DFT results

- SiHI3/Cu(111): detailed balance with unit sticking on r2SCAN+rVV10//rev-vdW-DF2 (remark: the same calculation in rev-vdW-DF2 missed its lab check on binding energies; some starts fell apart, so it may be short-lived) log₁₀ of the desorption rate coefficient in s⁻¹ at 200 °C 5.0, log₁₀ of the desorption rate coefficient in s⁻¹ at 300 °C 6.9, log₁₀ of the desorption rate coefficient in s⁻¹ at 400 °C 8.3
- AlH2Cp adsorbed on Al/Sc-terminated Al3Sc(111): detailed balance with unit sticking on r2SCAN+rVV10//rev-vdW-DF2 (remark: the same calculation in rev-vdW-DF2 missed its lab check on binding energies; some starts fell apart, so it may be short-lived) log₁₀ of the desorption rate coefficient in s⁻¹ at 200 °C -1.8, log₁₀ of the desorption rate coefficient in s⁻¹ at 300 °C 1.5, log₁₀ of the desorption rate coefficient in s⁻¹ at 400 °C 3.9